GGA-PBE predicts that HfTiZr2O8 (space group P1) has an energy of formation of -3.33 eV/atom.

GGA-PBEsol gives a (100) slab of Ni2CoSi6 (space group No. 139) (3.8 Å thick layer) a mean distance to the nearest neighbour of 2.283 Å, a distance between the film's outermost nuclei of 2.054 Å and a shortest distance between two atoms of 2.262 Å.